Simulation summary

Q: What does r2SCAN give for Zr-site Y neighboring O-site N (Y(Zr)–N(O)) in monoclinic zirconium oxide (P2₁/c, monoclinic) (charge +1, at a 3-fold site of O, C1 symmetry, local vibrational mode: the only one, mainly a stretch of O-N) (remark: its lab check passed, but had no case like this)?
A: The ω_harm is 986 1/cm, the ν̃_harm (¹⁴N → ¹⁵N at the defect's N) is 968 1/cm and the harmonic wavenumber after ¹⁶O → ¹⁸O isotopic substitution of one oxygen atom 1.39 Å from the defect's nitrogen is 962 1/cm.

Task: estimate the PBEsol result for the band of the Mo-O stretch of O bonded to Mo (one mode per cell) at the reacting site after the step MoO2Cl2 → MoO2Cl* + Cl* on rutile-phase TiO₂(110), clean (A_cell = 1.1 nm²) (remark: such values missed their lab check in r2SCAN+rVV10; the product may have lower forms).
Answer: harmonic vibrational wavenumber ν̃ 1018 1/cm

Task: estimate the r2SCAN result for a missing O atom neighboring O-site C (v(O)–C(O)) in polar orthorhombic hafnium dioxide (Pca2₁, orthorhombic) (charge +3, at a 3-fold site of O and a 4-fold site of O, C1 symmetry, local vibrational mode: the only one, mainly a stretch of O-C) (remark: its lab check passed, but had no case like this).
Answer: ω_harm 1031 1/cm, ω_harm (¹²C → ¹³C at the defect's C) 1004 1/cm and harmonic wavenumber after ¹⁶O → ¹⁸O isotopic substitution of one oxygen atom 1.41 Å from the defect's carbon 1014 1/cm

Q: What does r2SCAN+rVV10 give for the band of the C-H stretch of CH bonded to two C and Hf (5 modes per cell) at the reacting site after the step O-H* + (O)2Hf(C5H5)(NMe2)* → (O)3Hf(C5H5)* + HNMe2 (earlier: HfCp(NMe2)3 binds at O-H and loses NMe2 as HNMe2, then the grafted group loses NMe2 as HNMe2 to another O-H) on amorphous SiO₂ with 4.1 OH/nm² (A_cell = 1.5 nm²) (remark: such values missed their lab check in r2SCAN+rVV10; one small patch, and a learned potential made the glass; the product may have lower forms)?
A: The mean harmonic wavenumber weighted by IR intensity is 3228 1/cm, the anharmonic wavenumber estimated from a Morse potential is 3104 1/cm and the harmonic wavenumber after deuteration (H → D) is 2396 1/cm.

Task: estimate the HSE06 at r2SCAN's lattice result for N on O's site next to Si on La's site in hexagonal La2O3 (P-3m1) (charge +3, at a 4-fold site of O, C1 symmetry, local vibrational mode: the 3rd highest of 5, mainly a stretch of O-Si) (remark: its lab check passed, but had no case like this).
Answer: ω_harm 871 1/cm

Task: estimate the rev-vdW-DF2 result for the band of the C-O stretch of O bonded to C and Ru (one mode per cell) at the reacting site after the step CoCp(CO)2 → Co(C5H5)(CO)* + CO* on adsorbate-free Ru(0001) (A_cell = 1.0 nm²) (remark: such values missed their lab check in r2SCAN+rVV10; the product may have lower forms).
Answer: harmonic vibrational wavenumber ν̃ 1444 1/cm

Q: What does rev-vdW-DF2 give for the band of the C-C stretch of CH bonded to two C and Ru (mixed with the bend of CH bonded to two C and Ru; C-C stretch of CH2 bonded to two C; the highest in wavenumber of 3 such; one mode per cell) at the reacting site after the step Si-H* + Ru(EtCp)(dmpd) → Si-Ru(EtCp)* + Hdmpd (dmpd = 2,4-dimethylpentadienyl) on Si(100)-(2×1) with the dangling bond of each dimer atom saturated by H (A_cell = 1.2 nm²) (remark: the product may have lower forms)?
A: The harmonic vibrational wavenumber ν̃ is 1458 1/cm.

Q: What does PBEsol at r2SCAN's lattice give for Mg on Ti's site next to interstitial H in tetragonal SrTiO3 (I4/mcm) (charge -1, Cs symmetry, local vibrational mode: the highest of 3, mainly a stretch of O-H) (remark: the perfect host has unstable modes in r2SCAN; rough, as the stretch pulls hard on its neighbours)?
A: The ω_harm is 3249 1/cm.

Task: estimate the PBEsol at r2SCAN's lattice result for Be on Ga's site next to N on As's site in zinc-blende GaAs (F-43m) (charge -1, C3v symmetry, local vibrational mode: the highest of 4, shared by the defect's N and Be).
Answer: harmonic mode frequency ω (64-site supercell, Brillouin zone sampled at one point) 564 1/cm

Task: estimate the rev-vdW-DF2 result for the band of the rock of CH3 bonded to N (the 2nd highest in wavenumber of 3 such; one mode per cell) at the reacting site after the step SiMe3* → SiMe2* + Me* (earlier: SiMe3(NMe2) dissociates at its bond to NMe2) on bare Al(111) (1.1 nm² cell) (remark: such values missed their lab check in r2SCAN+rVV10; the product may have lower forms).
Answer: harmonic vibrational wavenumber ν̃ 1129 1/cm

Task: estimate the PBEsol result for the band of the Mo-O stretch of O bonded to Mo (the lower in wavenumber of 2 such; one mode per cell) at the reacting site after the step O-H* + O-MoO2Cl* → (O)2MoO2* + HCl (earlier: MoO2Cl2 binds at O-H and loses Cl as HCl) on amorphous InGaZnO₄ with 6.9 OH/nm² (A_cell = 1.2 nm²) (remark: such values missed their lab check in r2SCAN+rVV10; one small patch, and a learned potential made the glass; the product may have lower forms).
Answer: harmonic vibrational wavenumber ν̃ 908 1/cm

Q: What does RPBE at r2SCAN's lattice give for a vacancy of N next to interstitial H in wurtzite AlN (P63mc) (charge -1, C1 but nearly Cs symmetry, local vibrational mode: the 2nd highest of 3)?
A: The ω_harm is 1289 1/cm.

Task: estimate the PBEsol result for the band of the bend of OH bonded to two Al (the 3rd highest in wavenumber of 4 such; one mode per cell) at the reacting site after the step O-SiMe3* + AlMe3 → O-AlMe2* + SiMe4 (earlier: SiMe3(NMe2) binds at O-H and loses NMe2 as HNMe2) on hydroxyl-covered (0001) face of alpha-Al₂O₃ with 15.3 bridged OH groups/nm² (A_cell = 1.4 nm²) (remark: such values missed their lab check in r2SCAN+rVV10; the product may have lower forms; less sure, as it couples to atoms that were held).
Answer: harmonic vibrational wavenumber ν̃ 781 1/cm

Task: estimate the PBEsol result for the band of the bend of GeH bonded to three Si (2 modes per cell) at the reacting site after the step Si-H* + Hf(NEtMe)4 → Si-Hf(NEtMe)3* + HNEtMe on Si0.5Ge0.5(100)-(2×1), with one H on each dimer atom (1.2 nm² cell) (remark: one random arrangement of the alloy; the product may have lower forms).
Answer: mean harmonic wavenumber weighted by IR intensity 553 1/cm

Q: What does PBEsol at r2SCAN's lattice give for H at an interstitial site neighboring a missing O atom (Hᵢ–v(O)) in cubic scandium(III) oxide (charge +1, C1 symmetry, local vibrational mode: the 3rd highest of 3) (remark: the H fills the vacancy)?
A: The ω_harm is 850 1/cm.

Task: estimate the RPBE at r2SCAN's lattice result for Ga-site Si neighboring O-site C (Si(Ga)–C(O)) in β-gallia (charge 0, at a 3-fold site of O and a 4-fold site of Ga, C1 symmetry, local vibrational mode: the highest of 4, shared by the defect's C and Si) (remark: its lab check passed, but had no case like this).
Answer: ω_harm 995 1/cm

Task: estimate the HSE06 at r2SCAN's lattice result for H at an interstitial site neighboring Zn-site In (Hᵢ–In(Zn)) in zinc blende ZnSe (F4̄3m, cubic) (charge 0, C3v symmetry, local vibrational mode: the 2nd highest of 2, a bend or wag of H across its bond to In, 2-fold degenerate).
Answer: harmonic mode frequency ω (64-site supercell, Brillouin zone sampled at one point) 695 1/cm

Task: estimate the rev-vdW-DF2 result for the band of the scissor of CH2 bonded to C and Ru (mixed with the C-C stretch of CH2 bonded to C and Ru; 2 modes per cell) at the reacting site after the step Ru(dmbd)(CO)3 → Ru(dmbd)(CO)2* + CO* (dmbd = 2,3-dimethylbutadiene) on bare Mo(110) (1.1 nm² cell) (remark: such values missed their lab check in r2SCAN+rVV10; the product may have lower forms).
Answer: mean harmonic wavenumber weighted by IR intensity 1458 1/cm

Q: What does r2SCAN+rVV10 give for a loss peak (mostly the symmetric C-H stretch of CH3 bonded to Al and Ir) in the infrared difference spectrum (after less before, reacting groups only, field normal to the surface, 20 cm-1 line width) of the step Cl* + AlMe2* → AlMe2Cl (earlier: AlMe2Cl monomer dissociates at its bond to Cl) on bare Ir(111) (1.0 nm² cell) (remark: such values missed their lab check in r2SCAN+rVV10; the product may have lower forms)?
A: The harmonic vibrational wavenumber ν̃ is 2943 1/cm.

Q: What does PBEsol at r2SCAN's lattice give for Ca-site Y neighboring F-site O (Y(Ca)–O(F)) in fluorite calcium difluoride (charge 0, C3v symmetry, local vibrational mode: the 2nd highest of 2, 2-fold degenerate) (remark: may lie within the host's longitudinal optical band)?
A: The ω_harm is 439 1/cm.

Task: estimate the PBEsol at r2SCAN's lattice result for Mg on Si's site in 4H-SiC (P63mc) (4H polytype, charge 0, C3v symmetry, local vibrational mode: the 3rd highest of 3, mostly of atoms other than the defect's Mg, degenerate, in a phonon gap) (remark: its lab check passed, but had no case like this).
Answer: harmonic mode frequency ω (96-site supercell, Brillouin zone sampled at one point) 640 1/cm

Task: estimate the r2SCAN+rVV10 result for the band of the skeletal bend at CH bonded to two C and two Ta (mixed with the symmetric Ta-C stretch of CH bonded to two C and two Ta; the lower in wavenumber of 2 such; 2 modes per cell) at the reacting site after the step RuCp2 → Ru(C5H5)* + C5H5* on bare Ta(110) (1.2 nm² cell) (remark: such values missed their lab check in r2SCAN+rVV10; the product may have lower forms).
Answer: mean harmonic wavenumber weighted by IR intensity 531 1/cm and harmonic wavenumber after deuteration (H → D) 459 1/cm

Task: estimate the rev-vdW-DF2 result for the band of the rock of CH3 bonded to N (mixed with the rock of CH3 bonded to C; rock of CH2 bonded to C and N; the higher in wavenumber of 2 such; one mode per cell) at the reacting site after the step Ge-H* + Hf(NEtMe)4 → Ge-NEtMe* + HfH(NEtMe)3 on Ge(100)-(2×1) with the dangling bond of each dimer atom saturated by H (A_cell = 1.3 nm²) (remark: the product may have lower forms).
Answer: harmonic vibrational wavenumber ν̃ 1184 1/cm

Q: What does r2SCAN+rVV10 give for the band of the antisymmetric Si-C stretch of CH3 bonded to Si (mixed with the rock of CH3 bonded to Si; one mode per cell) at the reacting site after the step S-H* + SiMe3(NMe2) → S-SiMe3* + HNMe2 on zinc-blende ZnS(110), with one H2S for each top Zn, a third of them split into SH and H (1.2 nm² cell) (remark: the product may have lower forms)?
A: The harmonic vibrational wavenumber ν̃ is 705 1/cm and the harmonic wavenumber after deuteration (H → D) is 569 1/cm.